Computed values

We ran r2SCAN on La3Pb in Pm-3m and found that its enthalpy of formation is -0.49 eV per atom.
When Tl2AgScI6 in Fm-3m is calculated with r2SCAN, the enthalpy of formation is -0.86 eV per atom.
We ran r2SCAN on CuSiTa in Pnma (spin polarization neglected) and found that its shear elastic modulus is 108 GPa and its Young's modulus is 276 GPa.
We ran PBE on Mn4Co5Sn in R-3m and found that its largest atomic magnetic moment is 2.92 μB, its spontaneous magnetization is 1.61 T, its abs((N_↑ − N_↓)/(N_↑ + N_↓)) at EF is 100 % and its energy by which FM order is favored over the best competing order is 41 meV per magnetic atom.
We ran PBE on CNNaO in Ima2 and found that its volume is 14.5 Å^3/atom.
When BeCs2Mn2Se4 in P42/nnm is calculated with r²SCAN+rVV10, the max. AM spin splitting is 0.47 eV, the mean altermagnetic spin-splitting energy ⟨ΔE⟩ is 0.082 eV and the stabilization energy of the best altermagnetic state over the best non-altermagnetic state is 0.0 meV per magnetic atom.
When Ni2ScSn in P63/mmc is calculated with the RPA on formation and cohesion (on PBEsol's orbitals) (remark: from white Sn), the formation energy in the random phase approximation is -0.57 eV per atom.
We ran r2SCAN on Cs2YInF6 in Fm-3m and found that its volume is 22.0 Å^3/atom.
We ran r2SCAN on BeSc in Pm-3m and found that its density is 2.80 g/cc, its formation energy with respect to competing phases is 66 meV/atom, its cohesive energy (E_coh) is 3.97 eV per atom and its DOS at EF is 0.69 per eV per atom.
We ran r2SCAN on BaH8Os in I-4m2 and found that its density is 5.27 g/cc, its formation energy with respect to competing phases is -88 meV/atom and its cohesive energy (E_coh) is 3.26 eV per atom.
When CuScP2Se6 in P-31c is calculated with r2SCAN, the density is 4.38 g/cc, the formation energy with respect to competing phases is -10 meV/atom and the cohesive energy (E_coh) is 3.59 eV per atom.
We ran r²SCAN+U on GdYFe2O6 in Pmc21 and found that its enthalpy of formation is -2.80 eV per atom.
When Fe3WZr2 in P63/mmc is calculated with PBE, the volume is 15.3 Å^3/atom.
When K2PdBr3F3 in R3m is calculated with DD-r²SCANH with spin-orbit coupling, the calculated energy band gap is 3.58 eV.
When Sb4Zr5 in P63/mcm is calculated with r²SCAN+rVV10, the net magnetic moment μ is 0.00 μ_B/atom.
When MgFeNi2B2 in P62 is calculated with r2SCAN, the density is 6.04 g/cc, the formation energy with respect to competing phases is 73 meV/atom, the cohesive energy (E_coh) is 4.94 eV per atom and the DOS at EF is 0.37 per eV per atom.
When AlLi3Mo2O6 in P1 is calculated with r²SCAN+U, the volume is 9.5 Å^3/atom.
We ran r2SCAN on F6LiNbV in P42nm and found that its calculated minimum direct band gap is 1.00 eV.
We ran r2SCAN on C4Ta3V in R-3m and found that its net magnetic moment μ is 0.00 μ_B/atom.
When Ba2O6PoTi in R3 is calculated with r²SCAN+rVV10, the density is 7.09 g/cc, the formation energy with respect to competing phases is 16 meV/atom and the cohesive energy (E_coh) is 5.63 eV per atom.
We ran r2SCAN on H6KLiMg2 in P-31m and found that its density is 1.19 g/cc, its formation energy with respect to competing phases is 22 meV/atom and its cohesive energy (E_coh) is 2.32 eV per atom.
When α-PbSnF4 in P4/nmm is calculated with G0W0 with spin-orbit coupling, the calculated energy band gap is 5.21 eV. When PbSnF4 (fluorite, Fm-3m) is measured, the band gap is 3.5 eV (quenched to room temperature).
We ran r²SCAN+U on CrF5Rb3Te in C2/m and found that its net magnetic moment μ is 0.00 μ_B/atom.
We ran PBEsol on Cu2O5Sr2 in Pmma and found that its volume is 12.3 Å^3/atom.